Computed values

| formula | case | theory | remark | quadrupole coupling C_Q of ⁶⁷Zn [MHz] | field-gradient asymmetry η |
|---|---|---|---|---|---|
| amorphous InGaZnO4 | Zn atom (bonded to 4 O; to 3 O without the defect; 2.71 Å from the defect) at interstitial H (charge -1; as a hydroxyl; nearest metals Zn at 2.6 Å, Zn at 2.7 Å, In at 2.7 Å, Ga at 3.1 Å and Ga at 3.3 Å) | DFT-r2SCAN | such values missed their lab check; a learned potential made the glass; metals trap two of the electrons, and in HSE06 such forms are almost never as stable as charge +1; includes a lasting rearrangement of the glass | 35.3 | 0.27 |